DFT results

According to r²SCAN+rVV10 with HSE06 band edges, the trigonal HfSe₂(0001)/rhombohedral CrCl₃(0001) interface has a valence offset (film less substrate) of 2.34 eV and a conduction offset (film less substrate) of -0.570 eV. At the r²SCAN+rVV10 with HSE06 band edges level, F-43m CdTe(110) on Pa-3 MgSe2(110), fit 2 shows a valence offset (film less substrate) of 0.843 eV and a conduction offset (film less substrate) of -0.532 eV. At the r²SCAN+rVV10 with HSE06 band edges level, the cubic BaSnO₃(100)/cubic SrZrO₃(100) interface shows a valence offset (film less substrate) of -0.547 eV and a conduction offset (film less substrate) of -2.81 eV. At the r²SCAN+rVV10 with HSE06 band edges level, the cubic CaO(100)/rhombohedral TlErS₂(0001) interface (remark: 4f levels left out) shows a valence offset (film less substrate) of -1.38 eV and a conduction offset (film less substrate) of 2.12 eV. According to r²SCAN+rVV10 with HSE06 band edges, the cubic KMgH₃(110)/cubic ZnGa₂O₄(110) interface has a valence offset (film less substrate) of 0.688 eV and a conduction offset (film less substrate) of -0.115 eV. At the r²SCAN+rVV10 with HSE06 band edges level, the cubic MgAl₂O₄(100)/cubic Si(100) interface, coincidence cell 2 shows a valence offset (film less substrate) of -4.32 eV and a conduction offset (film less substrate) of 1.84 eV. According to r²SCAN+rVV10 with HSE06 band edges, the cubic La₂Sn₂O₇(100)/orthorhombic Bi₂TeO₆(010) interface has a valence offset (film less substrate) of -0.0219 eV and a conduction offset (film less substrate) of 1.45 eV. According to r²SCAN+rVV10 with HSE06 band edges, the trigonal MgCl₂(0001)/tetragonal ZrO₂(101) interface has a valence offset (film less substrate) of -1.33 eV and a conduction offset (film less substrate) of -0.0166 eV. According to r²SCAN+rVV10 with HSE06 band edges, P42/nmc ZrO2(101) on R-3m NiBr2(0001) has a valence offset (film less substrate) of -0.618 eV and a conduction offset (film less substrate) of 1.79 eV. According to r²SCAN+rVV10 with HSE06 band edges, Fm-3m SrS(100) on R3m InGaZnO4(11-20) has a valence offset (film less substrate) of 0.838 eV and a conduction offset (film less substrate) of 1.27 eV. According to r²SCAN+rVV10 with HSE06 band edges, the tetragonal Rb₂HgO₂(001)/cubic Ge(100) interface, coincidence cell 2 has a valence offset (film less substrate) of -0.711 eV and a conduction offset (film less substrate) of 2.01 eV. According to r²SCAN+rVV10 with HSE06 band edges, Fm-3m BaO(100) on Immm RbO(011) has a valence offset (film less substrate) of -0.411 eV and a conduction offset (film less substrate) of -0.683 eV. At the r²SCAN+rVV10 with HSE06 band edges level, the hexagonal BN(0001)/hexagonal CuI(0001)A interface shows a valence offset (film less substrate) of -1.40 eV and a conduction offset (film less substrate) of 1.52 eV. According to r²SCAN+rVV10 with HSE06 band edges, the cubic NaCl(100)/rhombohedral BaTiO₃(112̄0) interface has a valence offset (film less substrate) of -0.565 eV and a conduction offset (film less substrate) of 2.45 eV. At the r²SCAN+rVV10 with HSE06 band edges level, the tetragonal CuAlS₂(110)/tetragonal ZrO₂(100) interface shows a valence offset (film less substrate) of 3.66 eV and a conduction offset (film less substrate) of 1.11 eV. At the r²SCAN+rVV10 with HSE06 band edges level, the cubic CaO(100)/trigonal La₂O₃(0001) interface, coincidence cell 2 shows a valence offset (film less substrate) of 0.327 eV and a conduction offset (film less substrate) of 0.365 eV. At the r²SCAN+rVV10 with HSE06 band edges level, the orthorhombic ZnCl₂(010)/cubic PbSe(100) interface shows a valence offset (film less substrate) of -2.72 eV and a conduction offset (film less substrate) of 2.54 eV. According to r²SCAN+rVV10 with HSE06 band edges, the cubic InAs(110)/orthorhombic Zn₂SnO₄(010) [spinel (110)] interface has a valence offset (film less substrate) of 2.00 eV and a conduction offset (film less substrate) of -0.526 eV. According to r²SCAN+rVV10 with HSE06 band edges, the cubic KBr(100)/orthorhombic K₂S₃(010) interface has a valence offset (film less substrate) of -2.32 eV and a conduction offset (film less substrate) of 0.824 eV. According to r²SCAN+rVV10 with HSE06 band edges, the cubic SrO(100)/tetragonal ZnGa₂S₄(100) interface has a valence offset (film less substrate) of 2.16 eV and a conduction offset (film less substrate) of 3.37 eV. According to r²SCAN+rVV10 with HSE06 band edges, the cubic NaCl(100)/GaSe(0001) (P6̄m2) interface has a valence offset (film less substrate) of -2.22 eV and a conduction offset (film less substrate) of 2.69 eV. According to r²SCAN+rVV10 with HSE06 band edges, F-43m ZnSe(100) on I-4 Cu2ZnSnSe4(100) has a valence offset (film less substrate) of -0.632 eV and a conduction offset (film less substrate) of 0.947 eV. According to r²SCAN+rVV10 with HSE06 band edges, the trigonal Li₂CeN₂(0001)/rhombohedral InSe(0001) interface has a valence offset (film less substrate) of 0.898 eV and a conduction offset (film less substrate) of 2.45 eV. According to r²SCAN+rVV10 with HSE06 band edges, the hexagonal AlN(0001)B/cubic GaN(111)A interface has a valence offset (film less substrate) of -1.30 eV and a conduction offset (film less substrate) of 1.34 eV. In experiments on the interface of GaN with AlN, the conduction band offset is 2.05 eV (in size, along [0001]). In experiments on the interface of GaN with AlN (wurtzite), the valence band offset is 0.57 eV (in size, film, AlN grown on GaN, strained).